According to r2SCAN+rVV10, CH₄ over fluorinated rutile TiO₂(110) bearing F at 5.2 nm⁻² in terminal and 5.2 nm⁻² in bridging sites (molecular adsorption, coverage 0.87 nm⁻²) (remark: the surface is metastable, as it has a lower form) has a min. nonbonded d(H···F), H in adsorbate, F in surface of 2.63 Å and a largest adsorption-induced change in C-H bond length of 0.002 Å.

At the r2SCAN+rVV10 level, HNEt2 adsorbed on fluorinated α-Al2O3(0001), with 15.3 bridging F per nm² (molecular adsorption, coverage 0.73 nm⁻²) shows a min. nonbonded d(H···F), H in adsorbate, F in surface of 2.50 Å.

At the r2SCAN+rVV10 level, HCl over fluorinated rutile GeO₂(110) bearing F at 5.6 nm⁻² in terminal and 5.6 nm⁻² in bridging sites (molecular adsorption, coverage 0.93 nm⁻²) shows a min. nonbonded d(H···F), H in adsorbate, F in surface of 2.22 Å and a largest adsorption-induced change in Cl-H bond length of 0.007 Å.

At the r2SCAN+rVV10 level, BuOH adsorbed on amorphous SiO2 with 4.1 F per nm² (molecular adsorption, coverage 0.69 nm⁻²) (remark: one small patch, and a learned potential made the glass; the surface is metastable, as it has a lower form) shows a min. nonbonded d(H···F), H in adsorbate, F in surface of 2.33 Å.

According to r2SCAN+rVV10, Ru(EtCp)2 adsorbed on β-Si3N4(0001) with 6.0 F and 6.0 NH per nm² (molecular adsorption, coverage 0.67 nm⁻²) has a min. nonbonded d(H···F), H in adsorbate, F in surface of 2.38 Å.